bare Cu(111), ordered monolayer of the phosphonic acid C4H11O3P (R-PO(OH)2 → RPO3H* + ½ H2, R = butyl), 3.64 molecules per nm², 1 per cell; optB88-vdW on rev-vdW-DF2 geometries (remark: not checked against measurements); reaction energy per molecule (from the uncoated surface and the gas, negative if favourable): -1.79 eV